Simulation summary

formula  system  method  remark  core-level Y 3d5/2 binding energy (from the vacuum level of the adsorbate-free surface, calibrated to one measured line) [eV]
clean bixbyite Y2O3(111) surface  surface Y atom (bonded to 5 O, and to Cl of the adsorbate; 1.1 Å below the adsorbate-free surface's top heavy atom) beside reacted MoO2Cl2 (split into ClMoO2 (on O and Y) and Cl (on Y)), adsorption density 0.52 nm⁻²  HSE06 ΔSCF on r2SCAN+rVV10 geometries  its lab check passed, but had no case like this; its calibration, in a metal, may not carry over; other products may be lower; less sure for a transition metal in a compound  161.64